Simulation summary

ZrCp(NMe2)3 adsorbed on hydroxylated β-Ga2O3(010), with 5.8 terminal OH and 5.8 bridging OH per nm², associative (non-dissociative) adsorption at 0.73 nm⁻² | ωB97M-V//r2SCAN+rVV10 (remark: not checked against measurements) | adsorption energy, defined as E(adsorbate/surface) − E(surface) − E(free adsorbate) -1.27 eV
wurtzite GaN [P63mc], Be on Ga's site, charge 0, spin 1/2, about C3v symmetry, nucleus: N with 4 Ga at 1.95 Å, 2.99 Å from the atom with the most spin, mean of 3 alike | DFT-HSE06 | isotropic ¹⁴N hfcc 4.08 MHz | ¹⁴N anisotropic hyperfine constant b (A∥ = a + 2b) 2.50 MHz | e²Qq/h (¹⁴N) 0.21 MHz | η 0.32 | atomic spin population (Voronoi partitioning) 0.043 electrons | PAW-sphere s spin population of the atom 0.002 electrons